Calculated properties

At the HSE level, amorphous InGaZnO4 with an O vacancy (mean for 8 oxygen sites, each surrounded by 1 In, 1 Ga and 1 Zn) (remark: a learned potential made the glass; not checked against measurements; the RPA puts such levels lower in energy; some of its traps are shallow in r2SCAN, and may ionise in a larger cell) shows a transition level below conduction band (+2/0) of -0.13 eV and a transition level below conduction band (+2/0, with both charges kept at one site) of -0.05 eV.